Task: estimate the r2SCAN result for InGa7P2As6 in Cmm2.
Answer: lattice constant a 8.010 Å, lattice constant b 8.012 Å and lattice constant c 11.35 Å

Q: What does PBEsol give for the (0 1 0) Pd6AuSb2 surface in C2/m (slab thickness = 4.1 Å)?
A: The work function is 4.87 eV.

Task: estimate the r2SCAN result for a neutral Ti vacancy (site 2 of 3) in Ti5In2 in C2/m (28-atom cell).
Answer: density of states within about 0.4 eV of the Fermi level 1.114 states/eV per atom

Q: What does r2SCAN give for Pt on the Cu site in L10 AuCu (1 of 16 replaced)?
A: The mean distance from the doped site to its 12 nearest neighbours is 2.781 Å and the change in volume per atom is 1.060 %.